ordered MoS1.5Se0.5, two-dimensional (2D) nanosheet, +2.4% biaxial strain in its plane by r2SCAN -> energy relative to the unstrained structure 16.62 meV per atom, average in-plane stress (tensile positive) 3.688 N/m
Si3CGe2 [P3m1, trigonal], -1.5% biaxial strain in the (10-10) plane, other dimensions held by PBEsol (remark: doubtful) -> energy relative to the unstrained structure 6.252 meV per atom
InGaO3 II, +2% biaxial strain in the (0001) plane, other dimensions held by PET-OMAD-S (machine-learned potential) -> energy relative to the unstrained structure 11.49 meV per atom, average of the two in-plane principal stresses (tension taken as positive) 7.563 GPa
ScMoGa2 [Pmm2, orthorhombic], +1% biaxial strain in the (001) plane by PET-OMat-S (machine-learned potential) -> energy relative to the unstrained structure 2.299 meV per atom, average of the two in-plane principal stresses (tension taken as positive) 2.098 GPa